MgNiGeO4 (Imma) | r2SCAN+U shifted to the HSE06 gap | direct-transition absorption onset at α = 1 × 10⁴ cm⁻¹: 5.08 eV | calculated blueshift of the absorption onset from the bandgap: 1.47 eV | direct-transition absorption onset at α = 10 × 10⁴ cm⁻¹: 5.64 eV | direct-transition absorption coefficient α(589 nm): 0.00 per μm | ideal PCE at 0.5 μm absorber thickness (direct transitions only): 0.0 %
HgH2SeBr2 (Cmc21) | r2SCAN+rVV10 shifted to the HSE06 gap | direct-transition absorption onset at α = 1 × 10⁴ cm⁻¹: 3.15 eV | calculated blueshift of the absorption onset from the bandgap: 0.25 eV | direct-transition absorption onset at α = 10 × 10⁴ cm⁻¹: 3.66 eV | direct-transition absorption coefficient α(589 nm): 0.00 per μm | ideal PCE at 0.5 μm absorber thickness (direct transitions only): 2.8 %
C7H16B9N (Cc) | r2SCAN+rVV10 shifted to the HSE06 gap | direct-transition absorption onset at α = 1 × 10⁴ cm⁻¹: 3.47 eV | calculated blueshift of the absorption onset from the bandgap: 0.01 eV | direct-transition absorption onset at α = 10 × 10⁴ cm⁻¹: 3.51 eV | direct-transition absorption coefficient α(589 nm): 0.00 per μm | ideal PCE at 0.5 μm absorber thickness (direct transitions only): 1.0 %
RbPbBr2Cl (I4/mcm) | r2SCAN+rVV10 shifted to the HSE06 gap | direct-transition absorption onset at α = 1 × 10⁴ cm⁻¹: 2.91 eV | calculated blueshift of the absorption onset from the bandgap: 0.09 eV | direct-transition absorption onset at α = 10 × 10⁴ cm⁻¹: 3.55 eV | direct-transition absorption coefficient α(589 nm): 0.00 per μm | ideal PCE at 0.5 μm absorber thickness (direct transitions only): 5.7 %
C8H2Cu2N12O (C2/c) | r2SCAN+rVV10 shifted to the HSE06 gap | direct-transition absorption onset at α = 1 × 10⁴ cm⁻¹: 4.20 eV | calculated blueshift of the absorption onset from the bandgap: 0.74 eV | direct-transition absorption onset at α = 10 × 10⁴ cm⁻¹: 4.43 eV | direct-transition absorption coefficient α(589 nm): 0.00 per μm | ideal PCE at 0.5 μm absorber thickness (direct transitions only): 0.3 %
NiMnF6 (R-3) | r2SCAN+U shifted to the HSE06 gap | direct-transition absorption onset at α = 1 × 10⁴ cm⁻¹: 4.35 eV | calculated blueshift of the absorption onset from the bandgap: 0.68 eV | direct-transition absorption onset at α = 10 × 10⁴ cm⁻¹: 4.45 eV | direct-transition absorption coefficient α(589 nm): 0.00 per μm | ideal PCE at 0.5 μm absorber thickness (direct transitions only): 0.0 %
Co3Fe(PO4)4 (Pm) | r2SCAN+U shifted to the HSE06 gap | direct-transition absorption onset at α = 1 × 10⁴ cm⁻¹: 2.87 eV | calculated blueshift of the absorption onset from the bandgap: 0.04 eV | direct-transition absorption onset at α = 10 × 10⁴ cm⁻¹: 3.10 eV | direct-transition absorption coefficient α(589 nm): 0.00 per μm | ideal PCE at 0.5 μm absorber thickness (direct transitions only): 6.0 %
Cs2TiP4O13 (P-1) | r2SCAN shifted to the HSE06 gap | direct-transition absorption onset at α = 1 × 10⁴ cm⁻¹: 4.59 eV | calculated blueshift of the absorption onset from the bandgap: 0.04 eV | direct-transition absorption onset at α = 10 × 10⁴ cm⁻¹: 4.70 eV | direct-transition absorption coefficient α(589 nm): 0.00 per μm | ideal PCE at 0.5 μm absorber thickness (direct transitions only): 0.0 %